[DFT-r2SCAN] Au2BaInZn2 [C2/m]: density of states within about 0.4 eV of the Fermi level = 0.408 states/eV per atom, highest zone-centre vibration of the computed cell = 175.8 cm⁻¹
[LAK] CaZn4 [I4/mmm]: volume = 19.5 Å³/atom
[DFT-PBEsol] Ge2IrSr [R-3m]: volume = 20.6 Å³/atom
[DFT-r2SCAN] Pt7Sn [Fm-3m]: electron-phonon coupling constant λ = 0.408, electrons' mean free path at 300 K = 3.413 nm
[r2SCAN+D3(BJ)] Pt3Se4Te2 [P3m1], at 2 GPa (remark: without LO-TO splitting): highest zone-center phonon frequency = 219 cm-1
[PET-OMat-S (machine-learned potential)] Ba3Cd2S6Sr [Cm]: lowest optical phonon at the zone centre (negative if imaginary) = 34.99 cm⁻¹
[PET-OMAD-S (machine-learned potential)] AlPd2V [P4/mmm]: volume = 13.8 Å³/atom
[TASK] CdMg2S4Zn [I-42m]: computed band gap = 4.07 eV
[MS-B86bl] MgYCu4 [F-43m]: formation energy = -0.25 eV/atom
[MACE-MPA-0 (machine-learned potential)] AlAs2Y [P3m1]: volume = 28.5 Å³/atom
[DFT-HSE06] MnCo2Ge [Fm-3m], +0.8% uniaxial strain along [111]: volume = 11.8 Å³/atom
[bond-order (force field)] zinc-blende CdSe [F-43m], -3% biaxial strain in the (110) plane: lowest optical phonon at the zone centre (negative if imaginary) = 233.8 cm⁻¹